Simulation summary

TiRhZnIn (F-43m)
functional: DFT (r2SCAN)
ω_p: 1.28 eV
Fermi velocity v_F (rms): 1.73 ×10⁵ m/s
ρ_0 × λ: 57.2 ×10⁻¹⁶ Ω m²

La2Cu4AuSi3 (P-4m2)
functional: DFT (r2SCAN)
ω_p: 4.26 eV
Fermi velocity v_F (rms): 6.08 ×10⁵ m/s
ρ_0 × λ: 18.4 ×10⁻¹⁶ Ω m²
minimum unscreened plasma frequency: 3.36 eV
largest principal plasma frequency: 4.65 eV
figure of merit ρλ along the optimal transport axis: 16.1 ×10⁻¹⁶ Ω m²

Y3RhGa5 (P-62m)
functional: DFT (r2SCAN)
ω_p: 3.10 eV
Fermi velocity v_F (rms): 4.94 ×10⁵ m/s
ρ_0 × λ: 26.6 ×10⁻¹⁶ Ω m²
minimum unscreened plasma frequency: 2.87 eV
largest principal plasma frequency: 3.20 eV
figure of merit ρλ along the optimal transport axis: 25.7 ×10⁻¹⁶ Ω m²

MgInSn2 (Cmcm)
functional: DFT (r2SCAN)
ω_p: 6.21 eV
Fermi velocity v_F (rms): 9.69 ×10⁵ m/s
ρ_0 × λ: 13.1 ×10⁻¹⁶ Ω m²
minimum unscreened plasma frequency: 5.52 eV
largest principal plasma frequency: 6.94 eV
figure of merit ρλ along the optimal transport axis: 10.9 ×10⁻¹⁶ Ω m²